With PET-OMat-S+D3(BJ) (machine-learned potential), we obtain for Sb4O2S2TeSe in Cm a frequency of the lowest Γ-point optical mode (negative values denote imaginary frequencies) of 41.63 cm^-1.

Calculations on Al4P3As in No. 115 ((001)-plane biaxial strain: -1%) with DFT (r2SCAN) yield a frequency of the lowest Γ-point optical mode (negative values denote imaginary frequencies) of 101.8 cm^-1.

Calculations on RaP2O6 in No. 162 with r²SCAN+D4 yield a frequency of the lowest Γ-point optical mode (negative values denote imaginary frequencies) of 90.47 cm^-1, an orientationally averaged electronic relative permittivity εr,∞ of 3.120, a polarization-averaged long-wavelength refractive index of 1.766 and a refractive index difference ne − no of 0.010.

With DFT (r2SCAN), we obtain for RbNaO6 in No. 12 a frequency of the lowest Γ-point optical mode (negative values denote imaginary frequencies) of -95.71 cm^-1.